Compound; Symmetry; Case; Method; Remark; Result
gas-phase reaction Zn(NMe2)(OH) → Zn(NMe2) + OH; -; -; a collision-limit estimate on CCSD(T)//PBE0-D3(BJ); not checked against measurements; "log10 of an upper bound on the high-pressure rate constant in s⁻¹ (200 °C) -29.6; log10 of an upper bound on the high-pressure rate constant in s⁻¹ (300 °C) -21.3; log10 of an upper bound on the high-pressure rate constant in s⁻¹ (400 °C) -15.5"
InGaZnO4 with an amorphous structure; -; "O atom (bonded to 2 Ga and 2 Zn; 3.40 Å from the defect) at interstitial H (charge -1; as a hydroxyl; nearest metals Zn at 2.4 Å, Ga at 2.6 Å, In at 2.6 Å, In at 2.9 Å and Zn at 3.2 Å)"; DFT-r2SCAN; "not checked against measurements; a learned potential made the glass; it may ionize in a larger cell; metals trap two of the electrons, and in HSE06 such forms are almost never as stable as charge +1; includes a lasting rearrangement of the glass; without the cell's charged background, about 0.2 eV higher per unit of positive charge; with the core hole its sign may differ"; "initial-state O 1s binding-energy shift (relative to its element's mean in the defect-free film) 0.67 eV; initial-state O 1s binding-energy shift (relative to the same atom without the defect) 0.06 eV"
hydroxylated α-Al2O3(0001) (15.3 bridging OH/nm²); -; "C atom (in CH4AlO; bonded to 3 H and Al) of the adsorbed product of the step O-AlMe2* + H2O → O-AlMe(OH)* + CH4 (earlier: AlMe3 monomer binds at O-H and loses Me as CH4), at a coverage of 0.73/nm²"; r2SCAN ΔSCF on r2SCAN+rVV10 geometries; "not checked against measurements; the product may have lower forms"; "core-level C 1s binding-energy shift (relative to C bonded to 3 H and Al in gaseous AlMe3) -2.11 eV; initial-state part of the C 1s shift (relative to C bonded to 3 H and Al in gaseous AlMe3) -1.31 eV; final-state (screening) part of the C 1s shift (relative to C bonded to 3 H and Al in gaseous AlMe3) -0.80 eV"
diamond cubic silicon; Fd-3m; substitutional In impurity adjacent to an interstitial Fe atom (In_Si–Fe_i), charge +1, spin 2, about Cs symmetry, nucleus: Si with 4 Si at 2.36 to 2.41 Å and 1 Fe at 2.83 Å, 2.83 Å from the atom with the most spin; DFT-HSE06; the isotropic part lacks core polarization; "isotropic ²⁹Si hyperfine coupling a -5.72 MHz; axial ²⁹Si hyperfine coupling b (A∥ = a + 2b) 0.59 MHz"